Calculated properties

r2SCAN+D4 run on rhombohedral BiSbTe3 in R3m, atomically thin sheet, 2-layer finished: computed min. direct gap = 0.617 eV
vdW-DF2 run on cubic ZnCa3O4 in P-43m (remark: doubtful) finished: direction-averaged hole mass m_h (harmonic mean) = 6.293 m_e